Simulation summary

r2SCAN-D4/SMD//B3LYP-D4 run on aqueous reaction H2O + H4O6Si4 (SMILES O1[SiH]2O[SiH]3O[SiH]1O[SiH](O2)O3) → H6O7Si4 (SMILES O[SiH]1O[SiH]2O[SiH](O)O[SiH](O1)O2), undissociated species, c = 1 mol/L, pure H2O as implicit solvent only (remark: checked against only a few measurements) finished: Gibbs energy of reaction at 25 °C = -60.0 kJ/mol
PBE0-D3(BJ) on r2SCAN+rVV10 geometries run on a-SiC:H with 42 at.% H (modeled as Si₄₀C₄₄H₆₀), one CO2 molecule (remark: not checked against measurements; the glass is a bond-switching model; for the intact gas, which may also react with the glass; in some cells the barrier is only a lower bound for its path) finished: barrier to permeation (highest point of the easiest path through the glass, relative to the free gas, median over 5 cells) = 1.64 eV, barrier to diffusion (highest point of the easiest path through the glass, relative to the lowest site, median over 5 cells) = 1.54 eV
DFT (r2SCAN) run on baddeleyite-type hafnium dioxide, interstitial nitrogen neighboring interstitial nitrogen, charge -2, at a 3-fold site of O, C1 symmetry, atom: the other of the defect's two N, with 1 N and 4 Hf as neighbours finished: single-atom (Einstein) wavenumber (stiffest axis, with all other atoms held) = 1155 cm-1, single-atom (Einstein) wavenumber (middle axis, with all other atoms held) = 597 cm-1, single-atom (Einstein) wavenumber (softest axis, with all other atoms held) = 468 cm-1
B2GP-PLYP-D3(BJ)//ωB97X-D3(BJ) run on the gas-phase dissociation Ru(allyl)I(CO)3 → Ru(allyl)(CO)3 + I (remark: not checked against measurements) finished: bond dissociation energy at 0 K = 2.54 eV
r2SCAN ΔSCF on r2SCAN+rVV10 geometries run on hydroxylated m-ZrO₂(1̄11) slab with 4.5 bridge-bonded OH per nm² of surface, C atom (in C12H33HfN4; bonded to 3 H and N; one of 4 alike) of reacted Hf(NEtMe)4 (turned into C12H33HfN4 (with H from the slab, on O and Zr)), θ = 0.75 nm⁻² (remark: its lab check passed, but had no case like this; other products may be lower) finished: core-level C 1s binding energy (from the vacuum level of the adsorbate-free surface, calibrated to one measured line) = 290.24 eV
r2SCAN+rVV10 run on Ru (0001), bare, dicarbonyl(cyclopentadienyl)cobalt adsorbed on a full inhibitor layer of (dimethylamino)trimethylsilane (bound by SiMe3(NMe2) → SiC5H14N* + ½ H2; 1.9 per nm²), 1.57 nm² surface unit cell (remark: it binds more strongly between the inhibitors) finished: shortest distance from the molecule's O to an inhibitor's H = 2.56 Å, height of the precursor's Co above the undisturbed layer's top heavy atom = 2.3 Å, net Bader charge of the adsorbed molecule = -0.02 e
LAK on r2SCAN geometries run on amorphous indium zinc oxide with an atomic In:Zn ratio of 1:1, O atom (bonded to 1 In and 4 Zn; to 1 In and 3 Zn without the defect; 2.86 Å from the defect) at an O vacancy holding one H (charge +1; as H on metal; the missing O was bonded to 1 In and 3 Zn; nearest metals Zn at 1.9 Å, In at 1.9 Å, Zn at 2.1 Å, Zn at 2.6 Å and Zn at 3.3 Å) (remark: such values missed their lab check; a learned potential made the glass) finished: quadrupole coupling C_Q of ¹⁷O = -2.28 MHz
LC-ωPBE-D3(BJ)/SMD//B3LYP-D4 run on aqueous oxidation of the Si-Si bond of SiH-Si under the dimer of a nine-atom cage cut from Si(100) and capped with H (a cluster model of silicon) by HO2⁻, 3 additional explicit water molecules, 1 M etchant, stepwise oxidation, alternative to the lowest pathway found (remark: this method missed its lab check) finished: Gibbs energy barrier at 25 °C (largest rise from the reactants or any minimum reached first) = 70.4 kJ/mol
CCSD(T)//ωB97X-D3(BJ) run on electron-impact ion-pair formation from gas-phase CHClBr giving CHBr⁺ and Cl⁻ (remark: not checked against measurements) finished: thermochemical threshold energy at 0 K = 9.00 eV
HSE06-D3//r2SCAN+rVV10 run on O₃ on fluorinated β-Ga₂O₃(010) (2.9 terminal F and 8.7 bridging F per nm²), molecularly adsorbed at 0.73 per nm² (remark: not checked against measurements; the surface is metastable, as it has a lower form) finished: adsorption energy (negative if bound) = -0.60 eV
optB88-vdW//r2SCAN+rVV10 run on bare TiN(100), reaction [C4H9S]* + Ru(tmm)(CO)3 → [C4H9S]Ru(tmm)(CO)2* + CO (Ru(tmm)(CO)3 = tricarbonyl(trimethylenemethane)ruthenium) at a full inhibitor layer of butanethiol (bound by BuSH → C4H9S* + ½ H2; 5.6 per nm²), less one molecule per cell,, 1.78 nm² cell (remark: not checked against measurements; from a constrained structure, not a true saddle; the reference layer relaxed to a lower form) finished: transition-state energy (relative to the separated reactants) = 2.69 eV, activation barrier (from the adsorbed state) = 3.29 eV
HISS run on three-coordinated Ge defect (2 × Ge, 1 × O neighbors) near the interface of Ge(001) with Al₂O₃, 0.3 Å into the Ge from interface 2, the lower (001) face of Ge against Al2O3, total charge +1, reaction: Ge-H + H on an anion → bare Ge + H2 (remark: one path at one site in one model; the atom ends bonded to another, not bare; not checked against measurements) finished: energy of the final state relative to the neutral dangling bond alone, H2 in the gas and a hole at the valence edge of Ge = -0.08 eV
rev-vdW-DF2 run on gaseous Zn2(C6H14NO)2(Et)2 in the saturated vapor over solid Zn2(C6H14NO)2(Et)2 (C6H14NO has SMILES CC([O-])CCN(C)C), 2 formula units per primitive cell of the P1̄ molecular crystal (remark: this method missed its lab check on differences between like compounds; melting and decomposition are ignored; this method overstates metal-organics' vapor pressures, on average over tenfold; the volume may be wrong, to judge by measurements; this functional's sublimation energies depend on the pseudopotentials) finished: mole fraction (at the temperature where the vapor pressure is 1 Torr) = 0.98
rev-vdW-DF2 run on surface-bound CH₃CH₂CH₂CH₂ on (101̄1)-oriented hexagonal MoSi₂ with silicon termination finished: shortest bond from adsorbate C to surface Si = 1.91 Å, longest C-C bond length within the adsorbate = 1.54 Å
r2SCAN-D4//ωB97X-D3(BJ) run on gas-phase dissociation TiF(NMe2) → Ti(NMe2) + F (remark: not checked against measurements; a ground state's spin is unsure) finished: bond dissociation energy at 0 K = 6.58 eV
PBEsol + a wind-force scattering model run on tetragonal diplatinum silicide (Pt₂Si) (I4/mmm), vacancy-mediated Si self-diffusion jump, jump distance 3.95 Å, fractional displacement (-1, 0, 0) (remark: the same calculation in r2SCAN missed its lab check; its sign is often wrong in transition metals; the jump passes through an intermediate minimum) finished: electron-wind coefficient K, the wind's effective charge times the resistivity (negative if pushed along the electron flow) (current along the jump) = -78 μΩ cm
PBEsol on r2SCAN+rVV10 geometries run on F-doped tetragonal PbTiO₃ (F on the O site at a head-to-tail 90° (101) domain wall), charge state +1, defect at fractional coordinates (0.5, 0, 0.5) of the nonpolar parent cell, one defect per 89 Å² of domain wall (remark: not checked against measurements; a lower bound) finished: barrier for the same area of wall without the defect = 0.047 eV
RPBE//rev-vdW-DF2 run on surface dissociation step C₂H₆(ad) → 2 CH₃(ad) on CoAl(110), Al/Co termination (remark: only an estimate, as no saddle converged; the reactant is unbound in this method, so this means little) finished: activation barrier from the adsorbed reactant = 2.89 eV
ωB97M-V//r2SCAN+rVV10 run on amorphous SiO2 with 4.1 OH per nm², reaction O-H* + Mo(C6H6)2 → O-Mo(C6H6)(C6H6·H)* at a full inhibitor layer of bis(dimethylamino)dimethylsilane (bound by SiMe2(NMe2)2 + H* → SiC4H12N* + C2H7N; 2.1 per nm²), 1.45 nm² cell (remark: not checked against measurements; one patch of a glass that a learned potential made; the slab has a lower form) finished: activation barrier (from the adsorbed state) = 2.73 eV
ωB97M-V/SMD//B3LYP-D4 run on fifth transition state in the aqueous oxidation of the Si-H bond of Si(NH2)3-H (a cluster model of hydrogen-rich nitride or polysilazane) by H2O2, 3 further explicit waters, etchant at 1 mol/L, multistep oxidation; at this point: H-O forms, Si-H breaks, O-O breaks and H transfer (remark: probably too high, as this functional overestimates saddles with a long O-O bond) finished: Si-H Wiberg bond order (bond to the leaving group) = 0.52, intrinsic atomic orbital charge on the central Si = 1.60 e, intrinsic atomic orbital charge on the leaving H = -0.19 e
HSE06 ΔSCF on r2SCAN+rVV10 geometries run on hydroxylated bixbyite Y₂O₃(111) surface with 3.1 bridging OH groups per nm², surface Y atom (bonded to 5 O, and to N of the adsorbate; 1.1 Å below the adsorbate-free surface's top heavy atom) beside the adsorbed product of the step OH* + aniline → NHPh* + H2O, θ = 0.52 nm⁻² (remark: its lab check passed, but had no case like this; the product may have lower forms; less sure for a transition metal in a compound) finished: core-level Y 3d5/2 binding-energy shift (relative to the substrate's own line) = 0.36 eV
r2SCAN-D4//ωB97X-D3(BJ) run on the gas-phase dissociative ionization e⁻ + butyrolactone → C4H5O2⁺ (SMILES O=C1[CH]CCO1) (rearranged) + H + 2 e⁻, parent molecule: γ-butyrolactone finished: thermochemical threshold energy at 0 K = 12.24 eV
scalar-relativistic r2SCAN run on an isolated pair of neutral Ca and Ta atoms, lowest electronic state found, positive if the Ta end is positive finished: dipole moment (1.3 Å apart) = -0.25 D, dipole moment (1.4 Å apart) = -0.99 D, dipole moment (1.5 Å apart) = -1.54 D, dipole moment (1.6 Å apart) = -2.12 D, dipole moment (1.8 Å apart) = -5.05 D, dipole moment (2 Å apart) = -4.39 D
optB88-vdW//rev-vdW-DF2 run on atomic H on Si-precovered Rh(111) (15.9 Si/nm²), 1.57 nm² surface supercell (remark: the same calculation in rev-vdW-DF2 missed its lab check on clean surfaces) finished: formation energy (against H2(g)) = -0.02 eV